[r²SCAN+rVV10] W vacancy near the amorphous HfO2/monolayer WS2 interface, 3.1 Å into the monolayer WS2 from interface 2, at a site bonded to 6 S (remark: one site in one model; shallow levels aren't counted; includes a wider rearrangement of the stack; the carrier is trapped on other atoms nearby): stable charge state with the Fermi level at the VBM of monolayer WS2 = 3 e, lowest-energy charge state when the Fermi level is at the conduction band edge of the WS2 monolayer = -3 e